Simulation summary

Calculations on CePdSn (space group No. 216) with r2SCAN+rVV10 yield a calculated E_g^dir of 0.229 eV.
With PET-OMat-S (machine-learned potential), we obtain for Fe3Co2Mn (space group P-3m1) (+1.5% biaxial strain in the (0001) plane, other dimensions held) an energy relative to the unstrained structure of 6.857 meV per atom and an average in-plane stress (σ_xx + σ_yy)/2 (tensile > 0) of 6.162 GPa.